Simulation summary

crystal, symmetry, case, theory, remark, activation energy for diffusion with a frozen-in vacancy concentration [eV]
TiB2 (titanium diboride), P6/mmm, "vacancy-mediated Bi diffusion, Ti-site substitutional–vacancy pair, vacancy also on the Ti site", RPBE on r2SCAN geometries, the same calculation in r2SCAN missed its lab check; may not be converged with the cell's size; an upper bound, 4.66
VN (vanadium nitride), P-6m2, "vacancy-mediated Si diffusion, N-site substitutional–vacancy pair, vacancy also on the N site", r2SCAN meta-GGA, this method missed its lab check; a structure wasn't relaxed in its final electronic state; an upper bound, 3.15
RhSi (rhodium silicide), Pnma, "vacancy-mediated Pt diffusion, replacing silicon, paired with a silicon vacancy, b the shortest and c the longest axis", RPBE on r2SCAN geometries, the same calculation in r2SCAN missed its lab check; an upper bound, 0.16
NiAl (nickel monoaluminide), Pm-3m, "vacancy-mediated Bi diffusion, Al-site substitutional–vacancy pair, vacancy also on the Al site", r2SCAN meta-GGA, this method missed its lab check; an upper bound, 1.59
IrAl, Pm-3m, "vacancy-mediated Cu diffusion, Ir-site substitutional–vacancy pair, vacancy also on the Ir site", RPBE on r2SCAN geometries, the same calculation in r2SCAN missed its lab check; may not be converged with the cell's size; an upper bound, 4.23
TiTaN2, I41/amd, "Sn migration by the vacancy mechanism, an ordered alloy, on N's site, paired with a vacancy of N", r2SCAN meta-GGA, this method missed its lab check, 1.92
TiSi (titanium monosilicide), Pnma, "vacancy-mediated Be diffusion, on the Si site, paired with a V_Si, axes b < c < a", r2SCAN meta-GGA, this method missed its lab check, 2.90
RuSi (ruthenium monosilicide), Pm-3m, "vacancy-mediated Au diffusion, Ru-site substitutional–vacancy pair, vacancy also on the Ru site", RPBE on r2SCAN geometries, the same calculation in r2SCAN missed its lab check; may not be converged with the cell's size; an upper bound, 3.07
NiSi2 (nickel disilicide), Fm-3m, "vacancy-mediated Rh diffusion, Si-site substitutional–vacancy pair, vacancy also on the Si site", optB86b-vdW on r2SCAN geometries, "the same calculation in r2SCAN missed its lab check; a lower, disordered structure isn't counted; may not be converged with the cell's size; an upper bound", 1.72
Pd2Si (palladium silicide), P-62m, "vacancy-mediated Ni diffusion, Pd-site substitutional–vacancy pair, vacancy also on the Pd site", r2SCAN meta-GGA, this method missed its lab check, 1.09
TaB2 (tantalum diboride), P6/mmm, "vacancy-mediated Ca diffusion, Ta-site substitutional–vacancy pair, vacancy also on the Ta site", r2SCAN meta-GGA, this method missed its lab check; the ideal crystal is unstable in this method, 6.42
NbSi2 (niobium disilicide), P6222, "vacancy-mediated Hf diffusion, Nb-site substitutional–vacancy pair, vacancy also on the Nb site", PBEsol on r2SCAN geometries, the same calculation in r2SCAN missed its lab check; an upper bound, 4.83